Within rev-vdW-DF2, the band of the Si-H stretch of SiH bonded to three Si (one mode per cell) at the reacting site after the step BH3(g) → BH2* + H* (at two neighbouring top atoms (bare Si and bare Si)) on otherwise hydrogen-covered silicon (111) face (1.2 nm² per periodic cell) (remark: not checked against measurements; the product may have lower forms) is found to have an infrared intensity (per cell, field normal to the surface) of 10 km/mol.
diffusion of F atoms along the Σ5 (210) symmetric tilt grain boundary ([001] tilt axis) in bcc Mo was studied in RPBE (remark: the same calculation in r2SCAN missed its lab check), where its segregation energy from its most stable site in bulk Mo (negative if bound) equals -2.46 eV.
thermal ABC-type ALD of Ti5Si3 (A = TiF4, B = SiCl4, C = H2) on Si/Ti-terminated Ti5Si3(0001) (doses: 10 Pa for 2 s then 100 Pa for 10 s then 100 Pa for 10 s, with 5 s purges) was studied in a mean-field microkinetic model on RPBE//rev-vdW-DF2 (worse than guessing on published processes) (remark: this model missed its lab check; some by-products' volatility is assumed; no growth of Ti5Si3; that may be false, as this functional puts deposition too far uphill), where its net Si growth per cycle (100 °C) equals 0.00 atoms/nm², its net Ti growth per cycle (100 °C) equals 0.00 atoms/nm², its net Si growth per cycle (200 °C) equals 0.0062 atoms/nm² and its net Ti growth per cycle (200 °C) equals -0.019 atoms/nm².
Within r2SCAN, Sb_Al in normal spinel magnesium aluminium oxide is found to have a distance from the Sb atom to its nearest neighbour, O (charge -4) of 2.28 Å and a displacement of the Sb atom from the lattice site (charge -4) of 0.07 Å.
An O atom (bonded to 1 In, 1 Ga and 1 Zn; 3.03 Å from the defect) at interstitial H (charge -1; as a hydroxyl; nearest metals Ga at 2.4 Å, Ga at 2.4 Å, Zn at 2.6 Å, Ga at 3.2 Å and Ga at 3.3 Å) in melt-quenched amorphous InGaZnO4 (quench rate 3 K/ps) was studied in r2SCAN (remark: not checked against measurements; a learned potential made the glass; it may ionize in a larger cell; metals trap two of the electrons, and in HSE06 such forms are almost never as stable as charge +1; without the cell's charged background, about 0.2 eV higher per unit of positive charge; with the core hole its sign may differ), where its initial-state O 1s binding-energy shift (relative to its element's mean in the defect-free film) equals -0.01 eV and its initial-state O 1s binding-energy shift (relative to the same atom without the defect) equals 0.08 eV.
Within LAK on r²SCAN geometries, rutile GeO2 (P42/mnm) doped with Nb on 6.25% of the Ge sites (2.2×10²¹ cm⁻³) (periodic neutral impurities, r2SCAN lattice of the undoped host, spin-orbit coupling neglected) (remark: not checked against measurements) is found to have a magnetic moment per dopant of 1 μB, a magnetic moment on Nb of 0.78 μB and a magnetic moment on Nb's neighbors of -0.05 μB.
Within rev-vdW-DF2, the reaction Rh(hfac)(CO)2* → Rh(CF3C(O)CC(CF3)O)(CO)2* + H* on Rh(111) precovered with 7.6 H per nm² (1.57 nm² cell, hfac: hexafluoroacetylacetonate) (remark: this method missed its lab check on clean surfaces' barriers) is found to have an activation barrier from the adsorbed reactant of 1.35 eV, an energy of the transition state relative to the gas-phase reactant of -1.72 eV and an energy of the transition state less that on the clean surface, both relative to the gas of 0.30 eV.
Within r2SCAN, the (Hf_Zr–Nb_Zr) defect complex in monoclinic zirconium(IV) oxide (P21/c, No. 14) (charge +1, atom: O with 1 Hf at 2.15 Å, 2 Zr at 2.18 to 2.27 Å and 1 Nb at 2.28 Å, 2.2 Å from the defect) is found to have a Bader charge of O (ground state) of -1.34 e and a change in the Bader charge of O (from the perfect crystal) of 0.02 e.
Within r2SCAN, Sc_Ta in ferroelectric lithium metatantalate (remark: this charge state isn't settled) is found to have a Bader charge of the Sc atom (defect charge +2) of 2.10 e, a Bader charge of the Sc atom (defect charge +1) of 2.08 e and a Bader charge of the Sc atom (defect charge -2) of 2.12 e.
gaseous SbO(OH) (name: hydroxooxoantimony) was studied in binary-encounter-Bethe (BEB) theory on G0W0 levels//ωB97X-D3(BJ) (remark: this method missed its lab check), where its peak total electron-impact ionization cross section equals 7.95 Å².
Within LAK + defect scattering theory, interstitial C next to a vacancy of Al in Al8Mo3 (C2/m) (vacancy on the 4i Al site whose nearest neighbor is Al at 2.65 Å, cell with β = 101°) (remark: not checked against measurements; only the initial slope, as a whole at.% may add far less; may not be converged with the cell's size) is found to have a residual resistivity in the dilute limit (averaged over directions) of 1340 μΩ cm per at.%.
Within r²SCAN+rVV10, the band of the bend of OH bonded to Si (the higher in wavenumber of 2 such; one mode per cell) at the reacting site before the step Hf-O-H* + SiMe3(NMe2) → Hf-O-SiMe3* + HNMe2 (earlier: HfCl4 binds at O-H and loses Cl as HCl, then H2O replaces the grafted group's Cl with OH, releasing HCl (three times)) on low-cristobalite SiO2(101) (single-silanol coverage: 4.9 nm⁻²) (1.6 nm² per periodic cell) (remark: not checked against measurements) is found to have an infrared intensity (per cell, field normal to the surface) of 37 km/mol.
Within ωB97X-D3(BJ), the gas-phase protonolysis TS for MoClF3 + HF → MoF4 + HCl (triplet channel) is found to have a H-Cl distance (forming bond) of 1.70 Å and a H-Cl Mayer bond order (forming bond) of 0.35.
An In atom (bonded to 6 O; 3.32 Å from the defect) at an O vacancy holding one H (charge -1; as H on metal; the missing O was bonded to 1 In and 3 Zn; nearest metals In at 1.7 Å, Zn at 1.9 Å, Zn at 2.0 Å, Zn at 2.2 Å and Zn at 3.1 Å) in amorphous oxide of In and Zn in the atomic ratio 1:3 was studied in LAK on r²SCAN geometries (remark: such values missed their lab check, which had only other elements; a learned potential made the glass; it may ionize in a larger cell; metals trap two of the electrons, and in HSE06 such forms are almost never as stable as charge +1), where its quadrupole coupling C_Q of ¹¹⁵In equals 135 MHz.
Within r²SCAN + transition-state theory with a kT/h prefactor, O-vacancy defect near the interface of an amorphous La2O3 film on amorphous SiO2 (1.2 Å into the amorphous SiO2 from interface 1, total charge +1, reaction: Si-H-Si → Si-Si + H on a nearby anion) (remark: one path at one site in one model; an end point may not be fully relaxed; the path dips below its end; the products have a lower arrangement; not checked against measurements) is found to have a log10 of the zero-point-corrected reverse rate per second (at 125 °C) of -6.9 and a log10 of the zero-point-corrected reverse rate per second (at 400 °C) of 1.4.
Within PBEsol, nickel (Fm-3m, No. 225) (stretched along [211], otherwise unconstrained) is found to have a distance between the Ni-Ni neighbours that the load stretches most (at 0% tensile strain) of 2.450 Å, a distance between the Ni-Ni neighbours that the load stretches most (at 1% tensile strain) of 2.467 Å, a distance between the Ni-Ni neighbours that the load stretches most (at 2.5% tensile strain) of 2.492 Å, a distance between the Ni-Ni neighbours that the load stretches most (at 5% tensile strain) of 2.534 Å and a distance between the Ni-Ni neighbours that the load stretches most (at 7.5% tensile strain) of 2.578 Å.